r2SCAN gives a neutral hafnium vacancy (V_Hf) (site 3 of 4) in Hf₂Se₃Te [No. 156] (calculated in a cell of 36 atoms) a density of states within about 0.4 eV of the Fermi level of 0.099 states/eV per atom.
PBEsol predicts that a nickel-on-cobalt substitution (Ni_Co) in hexagonal MnCoGe (1/12 substitution) has a density of states within about 0.4 eV of the Fermi level of 0.775 states/eV per atom, a spin polarisation near the Fermi level of -12.70 %, a net spin moment of the cell of 34.05 μB and a largest spin moment on one atom of 2.573 μB.
optB88-vdW predicts that a neutral rhodium vacancy (V_Rh) in La₃Rh₂Pt₇ [No. 12] (calculated in a cell of 36 atoms) has a density of states within about 0.4 eV of the Fermi level of 0.738 states/eV per atom.
r2SCAN gives a tin-on-gallium substitution (Sn_Ga) in InGa₂ [No. 227] (1/16 substitution) (remark: doubtful) a density of states within about 0.4 eV of the Fermi level of 0.417 states/eV per atom.
r2SCAN+SOC predicts that a platinum-on-gold substitution (Pt_Au) in HfAu₂Al [No. 225] (1/16 substitution) (remark: doubtful) has a density of states within about 0.4 eV of the Fermi level of 0.255 states/eV per atom.
rVV10 gives a neutral Nb vacancy (next to 1 C and 5 N) in TiNbCN [P4mm] (32-atom cell) a density of states within about 0.4 eV of the Fermi level of 0.366 states/eV per atom.
HSE06 gives Zr4SnC2Se [P-6m2] (remark: doubtful) a density of states within about 0.4 eV of the Fermi level of 0.233 states/eV per atom.
PBEsol gives a neutral silicon vacancy (Vac_Si) in V₅RhSi₂ [No. 115] (calculated in a cell of 32 atoms) a density of states within about 0.4 eV of the Fermi level of 0.750 states/eV per atom.
LDA gives a cadmium-on-calcium substitution (Cd_Ca) in CaScS₂ [No. 166] (1/7 substitution) a density of states within about 0.4 eV of the Fermi level of 0.451 states/eV per atom.
HSE06 gives Ag substituting for Ga in D019 Fe3Ga [P63/mmc] (1 in 6) a density of states within about 0.4 eV of the Fermi level of 0.387 states/eV per atom, a spin polarisation near the Fermi level of -46.22 %, a net spin moment of the cell of 49.58 μB and a largest spin moment on one atom of 2.977 μB.
r2SCAN+D3(BJ) gives TaMoS2Se2 [P3m1] a density of states within about 0.4 eV of the Fermi level of 0.338 states/eV per atom.
r2SCAN gives a silver-on-indium substitution (Ag_In) in La₃RuIn [No. 161] (1/6 substitution) a density of states within about 0.4 eV of the Fermi level of 0.776 states/eV per atom.
r2SCAN+SOC gives a calcium-on-copper substitution (Ca_Cu) in AuCu I (1/16 substitution) a density of states within about 0.4 eV of the Fermi level of 0.306 states/eV per atom.
HISS gives a lead-on-aluminum substitution (Pb_Al) in beta-CoAl (1/16 substitution) a density of states within about 0.4 eV of the Fermi level of 0.335 states/eV per atom.
OFR2 predicts that TiMoFe [No. 74] has a density of states within about 0.4 eV of the Fermi level of 1.114 states/eV per atom.
AM05 gives Y₂Pt₉Sb [No. 123] a density of states within about 0.4 eV of the Fermi level of 0.513 states/eV per atom.